Simulation summary

Calculations on Fe on Si's site in 4H-SiC (space group P63mc) (4H polytype, hexagonal (h) Si site, charge +1, 1 unpaired electron, no free-carrier scattering, 1e20 defects/cm³, averaged over directions) with HSE06 (partly with r²SCAN force constants) + T-matrix and Boltzmann transport (remark: the same calculation in r2SCAN missed its lab check on dopants that give free carriers; the defect's scattering is probably a little low; leaves out scattering by the defect's spin or reorientation; from a small supercell, whose images affect the defect strongly) yield a suppression of the phonon thermal conductivity at 300 K of 51 % and a Δ(1/κ) at 300 K of 2.2 m K/kW.